Computed values

We ran RPBE on r²SCAN geometries on Pd-site Mo in dipalladium silicide in P6̄2m, no. 189 (lowest-energy inequivalent site) (remark: not checked against measurements) and found that its solution energy (against bulk Mo and bulk Pd) is 1.67 eV. We ran DD-r²SCAN on the P–Ti complex (P_Si–Ti_Si) in 4H-carborundum in P6₃mc, no. 186 (charge-state-specific ground-state geometry) (remark: not checked against measurements) and found that its transition level above valence band (+1/0) is 2.60 eV, its pressure coefficient of the transition level's height above the valence band (+1/0) is 13 meV/GPa and its pressure coefficient of the transition level's depth below the conduction band (+1/0) is -10 meV/GPa.